{"formula": "kappa-Ga2O3", "xc": "PBEsol", "remark": "doubtful", "harmonic average of the effective mass of holes over crystal directions [m0]": 1.034}
{"formula": "TaVMoO8", "sg": "Cm", "xc": "PBEsol", "harmonic average of the effective mass of holes over crystal directions [m0]": 2.315}
{"formula": "La2O2Se", "sg": "P-3m1", "case": "+0.5% isotropic strain within the (10-10) plane", "xc": "r²SCAN", "harmonic average of the effective mass of holes over crystal directions [m0]": 1.001, "elastic strain energy [meV per atom]": 0.472, "mean in-plane normal stress in the tension-positive convention [GPa]": 0.880}
{"formula": "β-Ge3N4", "sg": "P63/m", "case": "+1% biaxial strain in the (0001) plane", "xc": "BLYP", "remark": "doubtful", "harmonic average of the effective mass of holes over crystal directions [m0]": 4.481}
{"formula": "LaYGeI2", "case": "2D form, biaxial strain ε∥ = -0.75%", "xc": "r²SCAN", "harmonic average of the effective mass of holes over crystal directions [m0]": 0.532, "elastic strain energy [meV per atom]": 1.113, "average in-plane stress (tensile positive) [N/m]": -0.659}
{"formula": "YAgOS", "sg": "R3m", "xc": "PBE", "harmonic average of the effective mass of holes over crystal directions [m0]": 0.532}
{"formula": "GeSi7", "sg": "R3m", "case": "+0.8% isotropic strain within the (0001) plane", "xc": "GFN1-xTB (tight binding)", "harmonic average of the effective mass of holes over crystal directions [m0]": 0.303}
{"formula": "brannerite CdV2O6", "xc": "revPBE", "harmonic average of the effective mass of holes over crystal directions [m0]": 1.125}
{"formula": "GaN", "case": "2D form", "xc": "PBE", "harmonic average of the effective mass of holes over crystal directions [m0]": 1.239}
{"formula": "InSbSe2Te", "sg": "R3m", "xc": "LAK", "harmonic average of the effective mass of holes over crystal directions [m0]": 0.503}
{"formula": "WSSe", "case": "2D form", "xc": "GFN1-xTB (tight binding)", "harmonic average of the effective mass of holes over crystal directions [m0]": 0.752}
{"formula": "Zn3S2Se", "sg": "P3m1", "xc": "GLLB-SC", "harmonic average of the effective mass of holes over crystal directions [m0]": 0.375}